Computed values

| Formula | Symmetry | System | lab value | Method | Remark | Result |
|---|---|---|---|---|---|---|
| lanthanum dititanate | Cmc2$_{1}$ | +3.6% shear strain between [010] and [100] | - | PBEsol | doubtful | direction-averaged hole mass m$_{h}$ (harmonic mean) 3.984 m₀ |
| ordered Ge$_{0.1}$Si$_{0.9}$ | Imm2 | - | - | GFN1-xTB (tight binding) | - | direction-averaged hole mass m$_{h}$ (harmonic mean) 0.284 m₀ |
| ordered NaTa$_{0.5}$Nb$_{0.5}$O$_{3}$ | P4/mmm | -4.5% biaxial strain in the (001) plane, other dimensions held | - | PBEsol | doubtful | direction-averaged hole mass m$_{h}$ (harmonic mean) 1.545 m₀ |
| Ge$_{5}$Si$_{9}$ | Cm | +2.4% shear strain between [001] and [010] | - | GFN1-xTB (tight binding) | doubtful: the gap is so narrow that the bands may be inverted | direction-averaged hole mass m$_{h}$ (harmonic mean) 0.249 m₀ |
| La4Y2O9 | C2/m | - | - | PBE | - | direction-averaged hole mass m$_{h}$ (harmonic mean) 1.663 m₀ |
| AlB$_{5}$N$_{6}$ | P$\bar{6}$2m | +1.5% uniaxial strain along [1-100] | - | LDA | - | direction-averaged hole mass m$_{h}$ (harmonic mean) 0.870 m₀; strain energy per atom 4.334 meV atom⁻¹; applied uniaxial stress (σ > 0 for tension) 9.890 GPa |
| YSc2Ga3N6 | C2 | +1.5% biaxial strain in the (010) plane, other dimensions held | - | PBEsol | - | direction-averaged hole mass m$_{h}$ (harmonic mean) 0.398 m₀; strain energy per atom 6.825 meV atom⁻¹; ⟨σ$_{∥}$⟩ (tension positive) 6.691 GPa |
| CsLuHf2O6 | Pmm2 | - | - | PBEsol | - | direction-averaged hole mass m$_{h}$ (harmonic mean) 1.248 m₀ |
| 3C-silicon carbide | F$\bar{4}$3m | -1.2% uniaxial strain along [001] | unstrained SiC (3C, F-43m): hole mass = 0.45 m_e | PBEsol | - | direction-averaged hole mass m$_{h}$ (harmonic mean) 0.548 m₀; strain energy per atom 1.478 meV atom⁻¹; applied uniaxial stress (σ > 0 for tension) -3.732 GPa |
| Si3GeP4SeO | P1 | - | - | mBJ | doubtful | direction-averaged hole mass m$_{h}$ (harmonic mean) 0.333 m₀ |
| BiIn3O6 | R3 | - | - | LDA | - | direction-averaged hole mass m$_{h}$ (harmonic mean) 2.196 m₀; Voigt–Reuss–Hill shear modulus 54.16 GPa; Hill Young's modulus E$_{H}$ 145.4 GPa; elastic tensor component C$_{11}$ 265.9 GPa; elastic tensor component C$_{12}$ 154.1 GPa |
| GeSiN$_{2}$O | P2$_{1}$ | -3% biaxial strain in the (100) plane | - | PBE | - | direction-averaged hole mass m$_{h}$ (harmonic mean) 1.691 m₀; strain energy per atom 17.11 meV atom⁻¹; ⟨σ$_{∥}$⟩ (tension positive) -6.771 GPa |
| ordered KSn$_{0.5}$Ge$_{0.5}$Cl$_{3}$ | Pm | - | - | LDA | doubtful | direction-averaged hole mass m$_{h}$ (harmonic mean) 1.066 m₀ |
| In$_{4}$Al$_{2}$P$_{5}$Sb | Pm | -1.5% uniaxial strain along [001] | - | PBEsol | - | direction-averaged hole mass m$_{h}$ (harmonic mean) 0.181 m₀; strain energy per atom 1.905 meV atom⁻¹; applied uniaxial stress (σ > 0 for tension) -1.618 GPa |
| Tl2Al2SSe3 | P3m1 | -2.4% uniaxial strain along [1-100] | - | PBEsol+D3 | - | direction-averaged hole mass m$_{h}$ (harmonic mean) 0.367 m₀ |
| SiO2 | P6222 | +1.5% biaxial strain in the (10-10) plane, other dimensions held | - | PBE | doubtful | direction-averaged hole mass m$_{h}$ (harmonic mean) 2.680 m₀ |
| Ba3Y2O5F2 | I4/mmm | on the lattice of Ba3In2O5F2 | - | LDA | - | direction-averaged hole mass m$_{h}$ (harmonic mean) 1.200 m₀ |
| Mg$_{5}$HgSe$_{5}$Te | P3m1 | - | - | PBEsol | - | direction-averaged hole mass m$_{h}$ (harmonic mean) 0.409 m₀ |
| ordered Sc$_{0.75}$In$_{0.125}$Al$_{0.125}$N | P$\bar{4}$2m | - | - | LDA | - | direction-averaged hole mass m$_{h}$ (harmonic mean) 2.875 m₀ |
| Ba$_{2}$ScTaO$_{6}$ | Pmm2 | +3% uniaxial strain along [100], other dimensions held | - | r2SCAN | doubtful | direction-averaged hole mass m$_{h}$ (harmonic mean) 1.781 m₀ |
| ordered Ga$_{0.5}$Al$_{0.5}$N | P3m1 | +2% uniaxial strain along [1-100], other dimensions held | - | AM05 | - | direction-averaged hole mass m$_{h}$ (harmonic mean) 0.590 m₀ |
| Bi$_{4}$PO$_{4}$I | C2/m | +1% biaxial strain in the (010) plane | - | PBEsol | doubtful: the gap is so narrow that the bands may be inverted | direction-averaged hole mass m$_{h}$ (harmonic mean) 0.463 m₀ |
| Mg2TiGeO6 | R3 | - | - | PBE | doubtful | direction-averaged hole mass m$_{h}$ (harmonic mean) 4.294 m₀ |
| YIn$_{2}$GaO$_{6}$ | R3 | - | - | PBE | - | direction-averaged hole mass m$_{h}$ (harmonic mean) 1.910 m₀ |